Simulation summary

PET-OMAD-S+D3(BJ) (machine-learned potential) run on C32H16O6 in P21/c, at 2 GPa finished: wavenumber of the lowest-lying optical phonon at the Brillouin zone centre (negative if imaginary) = 20.72 1/cm
DFT (PBEsol) run on GaAlAs2 in R3m, rhombohedral finished: average volume per atom = 22.8 Å³/atom